Simulation summary

1. C in place of Ge or Si at the interface of Si0.5Ge0.5 on Si(111), 1.95×10¹⁴ per cm²: r²SCAN (remark: the alloy is an ordered stand-in) relative energy E_rel on an interior Si lattice site (main interface site taken as zero) 0.08 eV, energy for Si-site substitution in the sixth atomic plane of Si with respect to the main interfacial site 0.08 eV, energy at the substitutional site in the third Si atomic layer relative to the main interface site 0.05 eV, relative energy (Si site in the 2nd Si atomic layer vs. main interface site) 0.01 eV, E(Si site, 1st atomic layer of Si) − E(main interface site) 0.12 eV, energy of the Ge-site substitutional defect in the first atomic layer on the Si0.5Ge0.5 side, relative to the primary interface site 0.02 eV